Calculated properties

Ge4SnC3 (#156) by MACE-MPA-0 (machine-learned potential) => elastic stiffness c44 27.67 GPa, Poisson's ratio (Voigt–Reuss–Hill average) 0.311, longitudinal wave velocity of the polycrystalline aggregate 4.525 km s⁻¹, shear sound speed (polycrystalline) 2.371 km s⁻¹, θ_D from the mean sound velocity 311.9 K
Rb2NaLiBr4 (#99) by HSE06+BSE => n_BSE(589 nm) 1.826
YHBr2 (#194) by PBEsol+U+SOC => CBM effective mass 0.96 m₀
CaCo2O6 (#162), +0.75% uniaxial strain along [11-20] by r2SCAN+rVV10 (remark: doubtful: the cells may differ in a second way, such as a distortion that only some of them made, so their differences needn't come from the stated change) => average DOS within approximately ±0.2 eV of the Fermi level 0.536 states/eV per atom